When SiBr<sub>3</sub> adsorbed on the Mo (111) facet is calculated with RPBE//rev-vdW-DF2 (remark: the same calculation in rev-vdW-DF2 missed its lab check), the formation energy (against HBr(g), SiH4(g) and H2(g)) is -4.02 eV.
When OSiO adsorbed on Al/Sc-terminated Al3Sc(111) is calculated with optB88-vdW//rev-vdW-DF2 (remark: the same calculation in rev-vdW-DF2 missed its lab check), the formation energy (against H2O(g), SiH4(g) and H2(g)) is -3.50 eV.
When Al(Me-amd) adsorbed on Co(0001) (Me-amd: N,N'-dimethylacetamidinate) is calculated with optB88-vdW//rev-vdW-DF2 (remark: the same calculation in rev-vdW-DF2 missed its lab check), the formation energy (against Al(s), CH4(g), NH3(g) and H2(g)) is 1.76 eV.
When an interstitial O2 molecule in amorphous Ga-Zn oxide (Ga:Zn = 1:2) (at a site beside a void where it rests at charge 0 as a triplet O2 molecule, with O bonded to no metal, and O bonded to no metal, Fermi level at the conduction band minimum, against O2 gas) is calculated with DD-PBE0 (remark: a learned potential made the glass; not checked against measurements, and a related check on crystals missed; without dispersion; one site in one model; includes a lasting rearrangement of the glass), the formation energy (charge -1) is -0.93 eV and the formation energy (charge -2) is -1.91 eV.
We ran optB88-vdW//rev-vdW-DF2 on surface-bound MoO(NH<sub>2</sub>)Cl<sub>3</sub> on (001)-oriented, Mo/N-terminated beta-phase Mo<sub>2</sub>N (remark: the same calculation in rev-vdW-DF2 missed its lab check) and found that its formation energy (against Mo(s), HCl(g), NH3(g), H2O(g) and H2(g)) is -7.29 eV.
When Ta(NH3)Br2 adsorbed on N-terminated ε-TaN(10-11) is calculated with RPBE//rev-vdW-DF2 (remark: the same calculation in rev-vdW-DF2 missed its lab check; some starts fell apart, so it may be short-lived), the formation energy (against Ta(s), HBr(g), NH3(g) and H2(g)) is -3.62 eV.
We ran rev-vdW-DF2 on cyclo[CH(SiH2)CHCHCHCH] adsorbed on Si-terminated C49-TiSi2(021) (axes a < c < b) (remark: this method missed its lab check) and found that its formation energy (against SiH4(g), CH4(g) and H2(g)) is 4.62 eV.
We ran r2SCAN+rVV10//rev-vdW-DF2 on the Ru(0001) surface with adsorbed Ru(CH<sub>3</sub>C(O)CHC(CH<sub>2</sub>)O) (remark: the same calculation in rev-vdW-DF2 missed its lab check) and found that its formation energy (against Ru(s), CH4(g), H2O(g) and H2(g)) is 5.39 eV.
We ran RPBE//rev-vdW-DF2 on MoO adsorbed on Si-terminated tetragonal MoSi2(112) precovered with 12.1 O per nm² (1.24 nm² cell) (remark: the same calculation in rev-vdW-DF2 missed its lab check on clean surfaces; the surface itself rearranges; the layer rearranges into a higher form than its reference, and a lower one may exist; an adsorbed atom has sunk below the surface; the layer has a lower arrangement that the search missed; may include a further rebuilding of the surface) and found that its formation energy (against Mo(s), H2O(g) and H2(g)) is 1.02 eV and its change in adsorption energy from the clean surface (positive if weaker) is 1.57 eV.
When NH2 adsorbed on Rh(111) precovered with 1.9 acac per nm² (1.57 nm² cell, acac: acetylacetonate) is calculated with rev-vdW-DF2 (remark: this method missed its lab check on clean surfaces), the formation energy (against NH3(g) and H2(g)) is -0.53 eV.
When chlorine incorporated in place of oxygen in an amorphous oxide of In, Ga and Zn in the atomic ratio 2:3:1 (mean over sites, E<sub>F</sub> = E<sub>c</sub>, versus ½Cl<sub>2</sub> and ½O<sub>2</sub>) is calculated with HISS (remark: a learned potential made the glass; not checked against measurements), the formation energy (charge +1) is 2.59 eV.
When Cu(CH3C(CH2)CH3) adsorbed on Al-terminated θ-CuAl2(001) is calculated with r2SCAN+rVV10//rev-vdW-DF2 (remark: the same calculation in rev-vdW-DF2 missed its lab check), the formation energy (against Cu(s), CH4(g) and H2(g)) is 3.04 eV.
When interstitial F in amorphous InGaZnO4 (at a site where it rests at charge -1 as a fluoride ion, with F bonded to Ga at 1.92 Å, Zn at 2.12 Å, Fermi level at the conduction band minimum, against ½F2) is calculated with HSE06 (remark: a learned potential made the glass; not checked against measurements; one site in one model), the formation energy (charge -1) is -3.14 eV.
We ran rev-vdW-DF2 on CH<sub>3</sub>NHCH<sub>2</sub>C adsorbed on the Ni (111) facet (remark: this method missed its lab check) and found that its formation energy (against CH4(g), NH3(g) and H2(g)) is 2.52 eV.
We ran DD-PBE0 on one added water molecule (whole or as two hydroxyls) in amorphous In-Ga oxide (In:Ga = 1:5) (at a site beside a void where it rests at charge 0 as two hydroxyls, with O bonded to Ga at 1.85 Å, Ga at 2.17 Å, and O bonded to Ga at 1.87 Å, Ga at 1.94 Å, Fermi level at the conduction band minimum, against water vapour) (remark: a learned potential made the glass; not checked against measurements, and a related check on crystals missed; without dispersion; one site in one model) and found that its formation energy (charge 0) is -0.41 eV.
When (110)-oriented RhAl with Al(CH<sub>3</sub>CH(CH<sub>2</sub>)CH<sub>3</sub>)3F adsorbed on its Al/Rh-terminated surface is calculated with r2SCAN+rVV10//rev-vdW-DF2 (remark: the same calculation in rev-vdW-DF2 missed its lab check), the formation energy (against Al(s), CH4(g), HF(g) and H2(g)) is 5.19 eV.
When Al(iPr-amd)(C<sub>2</sub>H<sub>5</sub>)* on the mixed Al/Co termination of CoAl(110) (iPr-amd: N,N'-diisopropylacetamidinate) is calculated with RPBE//rev-vdW-DF2 (remark: the same calculation in rev-vdW-DF2 missed its lab check), the formation energy (against Al(s), CH4(g), NH3(g) and H2(g)) is 8.92 eV.
We ran rev-vdW-DF2 on Ir(CH<sub>2</sub>CHCH<sub>2</sub>)(CO)<sub>2</sub>(ads) on IrSi(011) (b < a < c setting) with outermost Si layer (remark: this method missed its lab check) and found that its formation energy (against Ir(s), CH4(g), H2O(g) and H2(g)) is 4.88 eV.
When O interstitial in an amorphous In-Ga mixed oxide (In:Ga = 2:1 by moles of metal) (at a site where it rests at charge 0 as a peroxide ion, with O bonded to In at 2.26 Å, In at 2.35 Å, and O bonded to Ga at 1.93 Å, In at 2.21 Å, In at 2.40 Å, Fermi level at the conduction band minimum, against ½O2) is calculated with HSE06 (relaxed in HSE06) (remark: a learned potential made the glass; not checked against measurements, and a related check on crystals missed; one site in one model), the formation energy (charge 0) is 1.23 eV and the formation energy (charge -1) is 0.15 eV.
When O-site N in amorphous In-Ga mixed oxide ([In]:[Ga] = 1:1) (O site, originally CN = 3 with r(O–In) = 2.05, 2.06, 2.09 Å, E<sub>C</sub> − E<sub>F</sub> = 0, w.r.t. ½N<sub>2</sub> and ½O<sub>2</sub>) is calculated with HISS (remark: a learned potential made the glass; not checked against measurements, and a related check on crystals missed; one site in one model), the formation energy (charge +1) is 5.71 eV and the formation energy (charge -1) is 4.11 eV.
We ran r2SCAN+rVV10//rev-vdW-DF2 on CH<sub>3</sub>NCH adspecies on the Si termination of Mo<sub>3</sub>Si(110) (remark: the same calculation in rev-vdW-DF2 missed its lab check) and found that its formation energy (against CH4(g), NH3(g) and H2(g)) is 2.24 eV.
We ran RPBE//rev-vdW-DF2 on CH<sub>3</sub>NCH adsorbed on the W (110) facet (remark: the same calculation in rev-vdW-DF2 missed its lab check) and found that its formation energy (against CH4(g), NH3(g) and H2(g)) is 1.49 eV.
When SiIN(C(CH3)(NCH3))(CH3) adsorbed on Ru/Si-terminated CsCl-type RuSi(110) is calculated with r2SCAN+rVV10//rev-vdW-DF2 (remark: the same calculation in rev-vdW-DF2 missed its lab check), the formation energy (against CH4(g), NH3(g), SiH4(g), HI(g) and H2(g)) is 1.76 eV.
When CHC(O)CHO adsorbed on the Cu (111) facet is calculated with optB88-vdW//rev-vdW-DF2 (remark: the same calculation in rev-vdW-DF2 missed its lab check), the formation energy (against CH4(g), H2O(g) and H2(g)) is 5.34 eV.
We ran RPBE//rev-vdW-DF2 on SiH<sub>3</sub> on acac-precovered Ir(111) (3.1 acac/nm²) (1.61 nm² cell, acac: acetylacetonate) (remark: the same calculation in rev-vdW-DF2 missed its lab check on clean surfaces; a bond is so stretched that an adsorbate may be little more than its pieces; the layer rearranges into a higher form than its reference, and a lower one may exist; the layer has a lower arrangement that the search missed; the search may have missed a lower arrangement of the layer) and found that its formation energy (against SiH4(g) and H2(g)) is -0.43 eV.
We ran HISS on interstitial H in amorphous In-Ga-Zn oxide (In:Ga:Zn = 2:1:3) (mean over sites, Fermi level at the conduction band minimum, against ½H2) (remark: a learned potential made the glass; not checked against measurements) and found that its formation energy (charge +1) is -0.51 eV and its formation energy (charge -1, counting only the hydride at -1) is 0.86 eV.
We ran HSE06 on fluorine incorporated in place of oxygen in an amorphous oxide of In, Ga and Zn in the atomic ratio 1:3:6 (n-type limit (E<sub>F</sub> at the CBM), ½F<sub>2</sub> and ½O<sub>2</sub> reservoirs, O site with pre-defect bonds Zn–O 1.92 and 1.97 Å, Ga–O 2.03 Å, In–O 2.23 Å) (remark: a learned potential made the glass; not checked against measurements; one site in one model; a lower form of another sort isn't counted) and found that its formation energy (charge +1) is -0.42 eV.
We ran rev-vdW-DF2 on Ni(CH3CH(CH3)NC(CH3)NC(CH3)CH3) adsorbed on Ni-terminated δ-Ni2Si(100) (axes b < a < c) (remark: this method missed its lab check) and found that its formation energy (against Ni(s), CH4(g), NH3(g) and H2(g)) is 5.36 eV.
When Ru(acac)2(CO) adsorbed on Al-terminated RuAl(100) (acac: acetylacetonate) is calculated with RPBE//rev-vdW-DF2 (remark: the same calculation in rev-vdW-DF2 missed its lab check; some starts fell apart, so it may be short-lived), the formation energy (against Ru(s), CH4(g), H2O(g) and H2(g)) is 11.56 eV.
When the C2/HfSi(210) adsorption system (Si-terminated surface, crystal axes chosen so that b < c < a) is calculated with RPBE//rev-vdW-DF2 (remark: the same calculation in rev-vdW-DF2 missed its lab check), the formation energy (against CH4(g) and H2(g)) is 4.00 eV.
When adsorbed CH<sub>3</sub>CH on Co/Si-terminated CoSi(100) is calculated with rev-vdW-DF2 (remark: this method missed its lab check), the formation energy (against CH4(g) and H2(g)) is 1.28 eV.
We ran RPBE//rev-vdW-DF2 on PO adsorbed on the Pt (111) facet (remark: the same calculation in rev-vdW-DF2 missed its lab check) and found that its formation energy (against H2O(g), PH3(g) and H2(g)) is -1.71 eV.